Relaxed structures from a DFT study of a Ge vacancy near the interface of pseudomorphic Si0.5Ge0.5 on Si(001)

They can include metastable forms and reference structures, such as a clean host or a free molecule. Learned potentials proposed many of the starting structures, and made any amorphous part.

A periodic cell (Ge59Si180), relaxed in r2SCAN:
239
Lattice="12.174 0 0 0 12.174 0 0 0 33.1968" pbc="T T T"
Ge 7.909 0.599 0.703
Si 11.588 1.82 0.687
Si 3.042 3.022 0.742
Si 6.672 4.267 0.684
Ge 10.344 5.472 0.677
Ge 1.833 6.671 0.725
Si 5.464 7.966 0.7
Ge 9.115 9.165 0.71
Ge 0.627 10.314 0.709
Si 4.268 11.574 0.737
Ge 0.024 0.022 2.121
Si 3.652 1.208 2.123
Ge 7.249 2.456 2.12
Ge 10.995 3.631 2.109
Si 2.411 4.817 2.12
Ge 6.073 6.111 2.065
Ge 9.784 7.319 2.134
Si 1.228 8.499 2.129
Si 4.892 9.764 2.107
Si 8.482 10.965 2.135
Si 1.861 0.615 3.523
Si 5.444 1.794 3.528
Ge 9.127 3.046 3.53
Si 0.623 4.262 3.53
Ge 4.225 5.477 3.506
Ge 7.901 6.731 3.533
Si 11.634 7.882 3.518
Ge 3.054 9.152 3.515
Si 6.684 10.366 3.517
Ge 10.319 11.558 3.517
Ge 1.222 2.43 4.948
Ge 4.861 3.624 4.949
Si 0.019 6.073 4.893
Si 3.64 7.307 4.903
Si 7.291 8.566 4.899
Ge 10.996 9.698 4.909
Si 2.461 11.004 4.914
Si 6.08 12.172 4.908
Ge 9.724 1.214 4.995
Ge 8.501 4.878 4.973
Si 7.853 0.613 6.332
Ge 1.832 6.677 6.317
Ge 5.472 7.905 6.277
Ge 9.133 9.081 6.325
Ge 0.64 10.417 6.345
Si 4.262 11.598 6.281
Si 11.575 1.818 6.378
Si 3.033 3.065 6.367
Si 6.688 4.225 6.355
Ge 10.397 5.484 6.359
Ge 3.653 1.222 7.74
Si 7.267 2.415 7.713
Si 11.005 3.631 7.731
Si 2.453 4.868 7.742
Ge 6.088 6.067 7.743
Ge 4.843 9.767 7.69
Ge 8.56 10.976 7.717
Si 12.168 0.039 7.789
Si 9.726 7.28 7.779
Ge 1.197 8.531 7.762
Si 5.485 1.866 9.135
Ge 9.138 3.016 9.072
Si 4.239 5.484 9.121
Si 7.919 6.69 9.133
Ge 6.708 10.327 9.116
Si 1.812 0.626 9.155
Ge 0.639 4.244 9.173
Ge 11.526 7.905 9.219
Ge 3.039 9.164 9.193
Si 10.372 11.547 9.156
Ge 6.124 0.02 10.509
Si 4.819 3.681 10.476
Ge 8.515 4.856 10.514
Si 2.41 11.023 10.539
Ge 9.732 1.195 10.558
Si 1.276 2.41 10.582
Si 0.037 6.065 10.596
Ge 3.661 7.277 10.598
Ge 7.315 8.488 10.582
Si 10.915 9.769 10.588
Si 3.102 3.027 11.939
Ge 6.637 4.204 11.923
Ge 4.249 11.636 11.932
Si 7.89 0.643 11.984
Ge 11.605 1.81 11.979
Ge 10.348 5.483 11.964
Si 1.838 6.612 11.996
Si 5.491 7.887 11.999
Si 9.108 9.212 11.988
Ge 0.614 10.377 11.956
Si 4.109 1.397 13.319
Si 6.896 2.294 13.334
Ge 1.243 8.477 13.348
Ge 4.921 9.775 13.348
Si 0.128 0.033 13.399
Ge 10.809 3.603 13.422
Si 2.422 4.778 13.373
Ge 6.025 6.034 13.416
Ge 9.671 7.351 13.371
Si 8.572 11.053 13.366
Ge 2.118 0.672 14.691
Si 8.816 3.006 14.732
Si 0.569 4.213 14.748
Si 10.424 11.619 14.747
Si 4.273 5.171 14.826
Si 7.851 6.732 14.788
Ge 11.543 7.948 14.797
Ge 3.123 9.004 14.793
Ge 6.67 10.671 14.806
Ge 9.674 1.253 16.142
Si 8.447 4.878 16.144
Si 5.935 0.459 16.233
Ge 1.262 2.427 16.173
Si 4.996 3.237 16.218
Ge 0.002 6.044 16.17
Si 3.705 7.1 16.173
Ge 7.262 8.639 16.164
Si 10.95 9.81 16.166
Ge 2.504 10.934 16.179
Si 11.551 1.832 17.533
Si 10.296 5.441 17.52
Si 5.453 7.89 17.546
Si 9.143 9.17 17.542
Si 0.603 10.368 17.534
Si 7.857 0.644 17.582
Si 3.096 3.016 17.593
Si 6.677 4.227 17.556
Si 1.856 6.667 17.554
Si 4.298 11.614 17.593
Si 12.154 0.008 18.904
Si 10.951 3.65 18.906
Si 2.462 4.86 18.928
Si 6.081 6.075 18.91
Si 9.732 7.301 18.872
Si 1.224 8.523 18.88
Si 4.873 9.735 18.906
Si 8.491 10.966 18.913
Si 3.619 1.204 18.985
Si 7.333 2.46 18.968
Si 11.565 7.904 20.239
Si 1.785 0.605 20.308
Si 5.479 1.832 20.296
Si 9.156 3.05 20.312
Si 0.612 4.256 20.264
Si 4.269 5.484 20.293
Si 7.919 6.69 20.258
Si 3.033 9.145 20.261
Si 6.689 10.331 20.283
Si 10.329 11.573 20.266
Si 8.533 4.883 21.646
Si 0.003 6.09 21.621
Si 3.65 7.319 21.632
Si 7.306 8.508 21.636
Si 10.949 9.73 21.612
Si 2.417 10.95 21.646
Si 6.084 12.167 21.641
Si 9.743 1.212 21.655
Si 1.199 2.441 21.651
Si 4.872 3.657 21.655
Si 7.91 0.602 23.003
Si 11.56 1.827 23.018
Si 3.036 3.048 23.001
Si 6.703 4.266 23.004
Si 10.358 5.487 23.001
Si 1.823 6.702 22.99
Si 5.477 7.914 22.997
Si 9.133 9.123 22.991
Si 0.591 10.338 22.996
Si 4.252 11.565 22.996
Si 3.647 1.219 24.358
Si 7.306 2.434 24.36
Si 10.952 3.659 24.367
Si 2.43 4.876 24.357
Si 6.085 6.09 24.363
Si 9.744 7.307 24.364
Si 1.208 8.519 24.36
Si 4.868 9.74 24.356
Si 8.523 10.949 24.358
Si 12.171 12.168 24.364
Si 1.825 0.609 25.72
Si 5.476 1.826 25.716
Si 9.128 3.044 25.726
Si 0.607 4.268 25.723
Si 4.258 5.478 25.719
Si 7.914 6.696 25.721
Si 11.564 7.915 25.73
Si 3.04 9.131 25.714
Si 6.694 10.345 25.718
Si 10.344 11.563 25.724
Si 6.086 -0.001 27.076
Si 9.739 1.217 27.085
Si 1.217 2.439 27.079
Si 4.869 3.651 27.079
Si 8.518 4.868 27.086
Si 12.172 6.089 27.09
Si 3.647 7.305 27.077
Si 7.303 8.521 27.082
Si 10.954 9.742 27.09
Si 2.436 10.957 27.077
Si 7.908 0.609 28.441
Si 11.569 1.828 28.443
Si 3.044 3.046 28.441
Si 6.693 4.256 28.445
Si 10.345 5.477 28.447
Si 1.826 6.701 28.446
Si 5.474 7.907 28.436
Si 9.125 9.132 28.447
Si 0.613 10.354 28.44
Si 4.261 11.565 28.437
Si 0.012 0.005 29.804
Si 3.651 1.218 29.8
Si 7.298 2.429 29.81
Si 10.959 3.65 29.807
Si 2.44 4.873 29.804
Si 6.078 6.082 29.802
Si 9.729 7.303 29.805
Si 1.219 8.532 29.803
Si 4.868 9.735 29.791
Si 8.518 10.962 29.807
Si 1.838 0.607 31.175
Si 5.465 1.828 31.172
Si 9.13 3.037 31.163
Si 0.62 4.254 31.162
Si 4.26 5.479 31.177
Si 7.897 6.696 31.165
Si 11.561 7.919 31.152
Si 3.05 9.134 31.163
Si 6.684 10.35 31.158
Si 10.355 11.575 31.154
Si 9.766 1.222 32.526
Si 1.236 2.434 32.539
Si 4.846 3.647 32.546
Si 8.485 4.855 32.512
Si 0.006 6.091 32.493
Si 3.669 7.318 32.529
Si 7.278 8.524 32.52
Si 10.955 9.748 32.504
Si 2.474 10.959 32.535
Si 6.057 12.165 32.523

A periodic cell (Ge59Si180), relaxed in r2SCAN:
239
Lattice="12.174 0 0 0 12.174 0 0 0 33.1968" pbc="T T T"
Ge 7.91 0.598 0.696
Si 11.59 1.816 0.692
Si 3.041 3.021 0.743
Si 6.674 4.265 0.683
Ge 10.346 5.471 0.681
Ge 1.83 6.671 0.731
Si 5.458 7.965 0.694
Ge 9.116 9.162 0.708
Ge 0.624 10.311 0.705
Si 4.262 11.574 0.734
Ge 0.02 0.012 2.124
Si 3.639 1.204 2.127
Ge 7.245 2.448 2.117
Ge 10.991 3.625 2.115
Si 2.406 4.813 2.124
Ge 6.066 6.11 2.057
Ge 9.782 7.317 2.139
Si 1.214 8.5 2.134
Si 4.88 9.761 2.101
Si 8.478 10.962 2.128
Si 1.849 0.609 3.537
Si 5.435 1.787 3.522
Ge 9.121 3.029 3.531
Si 0.62 4.253 3.539
Ge 4.222 5.476 3.504
Ge 7.889 6.729 3.526
Si 11.626 7.877 3.535
Ge 3.037 9.162 3.515
Si 6.674 10.362 3.501
Ge 10.315 11.538 3.517
Ge 4.848 3.614 4.942
Si 0.014 6.059 4.905
Si 3.627 7.314 4.889
Si 7.281 8.571 4.887
Ge 10.976 9.686 4.936
Si 2.449 11.005 4.938
Si 6.063 12.157 4.896
Ge 9.719 1.189 4.993
Ge 1.196 2.419 4.968
Ge 8.475 4.866 4.955
Si 7.843 0.57 6.311
Ge 10.364 5.464 6.344
Ge 1.841 6.667 6.319
Ge 5.453 7.936 6.253
Ge 9.098 9.063 6.349
Si 4.261 11.6 6.3
Si 11.542 1.806 6.408
Si 3.025 3.05 6.371
Si 6.671 4.209 6.351
Ge 0.62 10.416 6.37
Si 7.268 2.368 7.673
Si 10.919 3.624 7.743
Si 2.442 4.844 7.742
Ge 6.05 6.088 7.684
Ge 4.842 9.776 7.715
Ge 8.533 10.964 7.748
Si 12.16 0.04 7.83
Ge 3.662 1.23 7.768
Si 9.677 7.232 7.779
Ge 1.19 8.511 7.763
Ge 9.043 3.019 9.119
Ge 0.572 4.262 9.122
Si 4.256 5.45 9.11
Si 7.855 6.611 9.132
Si 1.828 0.637 9.181
Si 5.528 1.881 9.15
Ge 11.489 7.874 9.18
Ge 3.026 9.158 9.203
Ge 6.688 10.335 9.186
Si 10.342 11.556 9.188
Si 1.316 2.498 10.519
Si 5.141 3.774 10.483
Si 10.905 9.728 10.547
Ge 6.141 0.066 10.588
Ge 9.724 1.214 10.614
Ge 7.976 4.687 10.561
Si 12.025 6.01 10.573
Ge 3.587 7.22 10.569
Ge 7.26 8.413 10.576
Si 2.428 11.02 10.568
Si 3.176 3.192 11.834
Ge 10.07 5.338 11.905
Si 9.129 9.07 11.93
Ge 0.585 10.365 11.924
Ge 11.665 1.828 11.959
Si 1.701 6.605 11.95
Si 5.461 7.665 11.991
Ge 4.272 11.61 11.987
Si 7.932 0.552 12.113
Si 3.706 1.424 13.245
Ge 1.19 8.479 13.322
Ge 4.934 9.63 13.323
Si 8.643 10.86 13.322
Si 0.052 0.003 13.366
Ge 10.857 3.596 13.405
Si 2.404 4.873 13.368
Ge 9.626 7.23 13.35
Ge 5.928 5.731 13.467
Si 7.308 1.681 14.109
Ge 5.404 2.967 14.071
Ge 1.908 0.733 14.689
Si 0.571 4.281 14.723
Ge 6.819 10.27 14.729
Si 10.421 11.545 14.74
Si 7.838 6.521 14.76
Ge 11.505 7.909 14.768
Ge 3.04 9.153 14.759
Si 9.119 2.926 14.915
Si 4.061 5.642 14.915
Si 6.391 0.116 15.927
Ge 2.513 11.063 16.133
Ge 1.24 2.52 16.169
Si 4.827 3.853 16.209
Si 8.539 4.811 16.19
Ge 0.015 6.075 16.182
Ge 7.334 8.398 16.166
Si 10.986 9.77 16.158
Ge 9.892 1.153 16.263
Si 3.578 7.422 16.268
Si 4.454 11.724 17.371
Si 9.185 9.119 17.535
Si 0.649 10.386 17.522
Si 7.992 0.58 17.57
Si 11.677 1.83 17.632
Si 3.09 3.087 17.554
Si 6.704 4.295 17.553
Si 10.345 5.45 17.56
Si 1.815 6.738 17.612
Si 5.468 7.933 17.571
Si 4.945 9.853 18.823
Si 3.726 1.242 18.863
Si 7.329 2.438 18.886
Si 10.985 3.656 18.937
Si 2.468 4.899 18.927
Si 6.106 6.113 18.931
Si 9.781 7.305 18.909
Si 1.226 8.577 18.927
Si 8.56 10.93 18.922
Si 0.07 12.165 18.945
Si 3.104 9.205 20.214
Si 1.91 0.609 20.26
Si 5.516 1.848 20.266
Si 9.145 3.049 20.269
Si 0.641 4.28 20.282
Si 4.29 5.5 20.291
Si 7.943 6.722 20.273
Si 11.588 7.939 20.287
Si 6.727 10.364 20.275
Si 10.386 11.571 20.275
Si 6.118 0.02 21.631
Si 9.762 1.224 21.63
Si 1.262 2.44 21.616
Si 4.901 3.667 21.638
Si 8.546 4.885 21.627
Si 0.034 6.11 21.638
Si 3.69 7.361 21.601
Si 7.327 8.539 21.639
Si 2.485 10.973 21.639
Si 10.976 9.755 21.651
Si 7.939 0.621 22.997
Si 11.599 1.835 22.977
Si 3.073 3.056 22.992
Si 6.725 4.277 22.996
Si 10.374 5.493 22.988
Si 1.866 6.734 22.978
Si 5.502 7.931 22.995
Si 9.148 9.149 23.005
Si 0.642 10.365 22.99
Si 4.3 11.58 23.002
Si 10.984 3.662 24.343
Si 2.464 4.894 24.339
Si 0.023 0.014 24.351
Si 3.676 1.232 24.356
Si 7.33 2.448 24.356
Si 6.106 6.1 24.355
Si 9.758 7.314 24.356
Si 1.24 8.54 24.356
Si 4.896 9.752 24.361
Si 8.539 10.971 24.365
Si 1.847 0.624 25.713
Si 5.501 1.838 25.716
Si 9.158 3.053 25.712
Si 0.633 4.282 25.703
Si 4.281 5.487 25.715
Si 7.932 6.704 25.718
Si 11.584 7.927 25.715
Si 3.065 9.144 25.716
Si 6.715 10.357 25.726
Si 10.369 11.578 25.717
Si 6.1 0.01 27.079
Si 9.757 1.228 27.081
Si 1.236 2.454 27.069
Si 4.887 3.66 27.078
Si 8.539 4.874 27.077
Si 0.014 6.099 27.076
Si 3.664 7.312 27.074
Si 7.319 8.526 27.082
Si 10.969 9.75 27.079
Si 2.45 10.97 27.073
Si 7.924 0.617 28.439
Si 11.586 1.84 28.436
Si 3.059 3.054 28.437
Si 6.711 4.262 28.442
Si 10.362 5.485 28.439
Si 1.839 6.706 28.44
Si 5.488 7.912 28.435
Si 9.141 9.139 28.444
Si 0.624 10.361 28.434
Si 4.271 11.574 28.438
Si 0.02 0.012 29.797
Si 3.657 1.224 29.8
Si 7.308 2.434 29.808
Si 10.97 3.658 29.803
Si 2.447 4.878 29.801
Si 6.088 6.085 29.801
Si 9.739 7.307 29.801
Si 1.225 8.536 29.797
Si 4.875 9.738 29.789
Si 8.526 10.967 29.803
Si 11.568 7.921 31.15
Si 10.362 11.579 31.15
Si 1.842 0.61 31.173
Si 5.472 1.831 31.17
Si 9.14 3.042 31.161
Si 0.627 4.258 31.162
Si 4.266 5.48 31.175
Si 7.906 6.698 31.163
Si 3.054 9.135 31.159
Si 6.689 10.352 31.155
Si 9.771 1.224 32.524
Si 1.236 2.434 32.54
Si 4.847 3.647 32.546
Si 8.489 4.856 32.512
Si 0.008 6.092 32.495
Si 3.665 7.317 32.526
Si 7.278 8.524 32.517
Si 10.955 9.749 32.499
Si 2.472 10.958 32.531
Si 6.056 12.166 32.52

A periodic cell (Ge59Si180, charge +1, net moment 1 μB), relaxed in r2SCAN:
239
Lattice="12.174 0 0 0 12.174 0 0 0 33.1968" pbc="T T T"
Ge 7.906 0.599 0.7
Si 11.587 1.82 0.684
Si 3.04 3.023 0.74
Si 6.669 4.267 0.681
Ge 10.34 5.472 0.673
Ge 1.829 6.672 0.721
Si 5.46 7.966 0.697
Ge 9.111 9.165 0.707
Ge 0.623 10.314 0.706
Si 4.264 11.574 0.735
Ge 0.021 0.024 2.12
Si 3.649 1.209 2.122
Ge 7.246 2.457 2.119
Ge 10.992 3.633 2.108
Si 2.407 4.819 2.118
Ge 6.068 6.112 2.063
Ge 9.779 7.32 2.133
Si 1.223 8.5 2.127
Si 4.888 9.764 2.106
Si 8.477 10.966 2.135
Si 1.859 0.614 3.522
Si 5.443 1.793 3.527
Ge 9.126 3.044 3.527
Si 0.622 4.261 3.529
Ge 4.223 5.476 3.505
Ge 7.898 6.728 3.531
Si 11.631 7.881 3.516
Ge 3.05 9.15 3.513
Si 6.681 10.364 3.516
Ge 10.317 11.558 3.514
Ge 1.221 2.43 4.948
Si 0.015 6.074 4.894
Si 3.635 7.306 4.904
Si 7.286 8.565 4.902
Ge 10.991 9.699 4.91
Si 2.457 11.002 4.914
Si 6.078 12.172 4.909
Ge 9.723 1.215 4.998
Ge 4.858 3.624 4.95
Ge 8.497 4.877 4.974
Si 7.852 0.611 6.333
Ge 1.83 6.674 6.32
Ge 5.469 7.902 6.279
Ge 9.129 9.078 6.325
Ge 0.638 10.415 6.345
Si 4.26 11.595 6.281
Si 11.576 1.816 6.379
Si 3.032 3.062 6.369
Si 6.686 4.222 6.357
Ge 10.395 5.48 6.361
Ge 3.653 1.219 7.743
Si 7.266 2.415 7.718
Si 11.004 3.629 7.735
Si 2.45 4.865 7.746
Ge 6.083 6.065 7.748
Ge 4.84 9.767 7.695
Ge 8.557 10.975 7.722
Si 12.168 0.037 7.792
Si 9.721 7.277 7.782
Ge 1.194 8.531 7.765
Si 5.485 1.862 9.138
Ge 9.137 3.014 9.076
Si 4.237 5.479 9.128
Si 7.915 6.686 9.138
Ge 6.706 10.324 9.12
Si 1.813 0.622 9.158
Ge 0.639 4.24 9.179
Ge 11.525 7.902 9.221
Ge 3.038 9.161 9.197
Si 10.373 11.545 9.157
Ge 6.122 0.019 10.517
Si 4.818 3.675 10.484
Ge 8.513 4.853 10.522
Si 2.408 11.02 10.546
Ge 9.732 1.194 10.561
Si 1.276 2.406 10.586
Si 0.034 6.063 10.598
Ge 3.657 7.274 10.603
Ge 7.311 8.486 10.588
Si 10.912 9.767 10.591
Si 3.102 3.024 11.948
Ge 6.635 4.2 11.933
Ge 4.25 11.629 11.939
Si 7.891 0.638 11.988
Ge 11.606 1.808 11.983
Ge 10.348 5.482 11.969
Si 1.836 6.611 11.999
Si 5.489 7.883 12.003
Si 9.108 9.208 11.991
Ge 0.612 10.373 11.958
Si 4.095 1.388 13.33
Si 6.912 2.293 13.344
Si 0.123 0.029 13.401
Ge 10.815 3.603 13.423
Si 2.421 4.778 13.375
Ge 6.024 6.033 13.42
Ge 9.67 7.35 13.374
Ge 1.239 8.476 13.351
Ge 4.92 9.77 13.353
Si 8.572 11.049 13.369
Ge 2.108 0.666 14.694
Si 8.827 3.008 14.735
Si 10.422 11.616 14.749
Si 0.572 4.213 14.751
Si 4.272 5.174 14.827
Si 7.852 6.731 14.789
Ge 11.543 7.946 14.799
Ge 3.121 9.002 14.795
Ge 6.673 10.665 14.808
Ge 9.678 1.253 16.142
Si 8.45 4.879 16.144
Si 5.936 0.46 16.223
Ge 1.261 2.426 16.173
Si 4.997 3.24 16.21
Ge 0.001 6.044 16.171
Si 3.704 7.101 16.174
Ge 7.262 8.636 16.165
Si 10.949 9.809 16.166
Ge 2.501 10.931 16.178
Si 11.552 1.832 17.534
Si 10.297 5.443 17.522
Si 5.453 7.892 17.545
Si 9.143 9.17 17.542
Si 0.601 10.367 17.535
Si 7.858 0.647 17.576
Si 3.098 3.016 17.588
Si 6.678 4.229 17.551
Si 1.855 6.668 17.554
Si 4.299 11.617 17.585
Si 12.154 0.009 18.903
Si 10.95 3.651 18.905
Si 2.461 4.86 18.924
Si 6.079 6.076 18.907
Si 9.731 7.302 18.872
Si 1.222 8.524 18.879
Si 4.874 9.739 18.901
Si 8.489 10.968 18.908
Si 3.62 1.205 18.98
Si 7.331 2.461 18.964
Si 11.565 7.906 20.239
Si 1.786 0.607 20.304
Si 5.479 1.834 20.293
Si 9.155 3.051 20.309
Si 0.612 4.257 20.261
Si 4.268 5.485 20.289
Si 7.918 6.691 20.255
Si 3.034 9.148 20.257
Si 6.689 10.334 20.279
Si 10.328 11.575 20.263
Si 1.198 2.443 21.648
Si 8.53 4.884 21.643
Si 0.001 6.091 21.619
Si 3.648 7.322 21.627
Si 7.303 8.51 21.632
Si 10.946 9.733 21.609
Si 2.416 10.953 21.642
Si 6.082 12.17 21.638
Si 9.741 1.214 21.652
Si 4.87 3.659 21.652
Si 7.908 0.604 23.001
Si 11.559 1.829 23.015
Si 3.035 3.05 22.999
Si 6.701 4.268 23.002
Si 10.357 5.489 22.998
Si 1.822 6.704 22.987
Si 5.475 7.916 22.994
Si 9.132 9.125 22.988
Si 0.589 10.342 22.993
Si 4.251 11.567 22.994
Si 3.644 1.221 24.355
Si 7.303 2.436 24.358
Si 10.949 3.66 24.365
Si 2.427 4.879 24.355
Si 6.082 6.092 24.36
Si 9.74 7.309 24.361
Si 1.205 8.522 24.357
Si 4.864 9.742 24.354
Si 8.52 10.951 24.356
Si 12.168 12.171 24.362
Si 1.822 0.611 25.718
Si 5.474 1.829 25.714
Si 9.126 3.046 25.724
Si 0.604 4.27 25.72
Si 4.255 5.481 25.717
Si 7.912 6.698 25.719
Si 11.561 7.917 25.727
Si 3.037 9.133 25.712
Si 6.692 10.347 25.715
Si 10.342 11.565 25.722
Si 6.082 0.002 27.074
Si 9.735 1.22 27.083
Si 1.213 2.442 27.077
Si 4.865 3.653 27.077
Si 8.514 4.871 27.084
Si 12.167 6.092 27.087
Si 3.642 7.307 27.075
Si 7.299 8.523 27.08
Si 10.95 9.744 27.087
Si 2.432 10.96 27.075
Si 7.904 0.611 28.439
Si 11.566 1.83 28.44
Si 3.041 3.048 28.439
Si 6.689 4.259 28.443
Si 10.341 5.479 28.445
Si 1.822 6.703 28.444
Si 5.47 7.909 28.434
Si 9.121 9.135 28.445
Si 0.609 10.356 28.438
Si 4.257 11.567 28.435
Si 0.008 0.008 29.802
Si 3.647 1.22 29.798
Si 7.293 2.431 29.807
Si 10.954 3.653 29.805
Si 2.435 4.876 29.801
Si 6.073 6.085 29.799
Si 9.724 7.306 29.803
Si 1.214 8.534 29.801
Si 4.864 9.738 29.789
Si 8.513 10.965 29.805
Si 11.557 7.92 31.15
Si 1.835 0.608 31.173
Si 5.462 1.829 31.17
Si 9.127 3.038 31.16
Si 0.617 4.255 31.159
Si 4.256 5.48 31.174
Si 7.893 6.697 31.162
Si 3.046 9.135 31.161
Si 6.68 10.351 31.156
Si 10.352 11.576 31.152
Si 9.762 1.225 32.524
Si 1.233 2.437 32.537
Si 4.841 3.649 32.543
Si 8.48 4.857 32.509
Si 0.002 6.093 32.49
Si 3.664 7.32 32.525
Si 7.272 8.526 32.517
Si 10.951 9.75 32.502
Si 2.469 10.961 32.533
Si 6.052 12.167 32.521
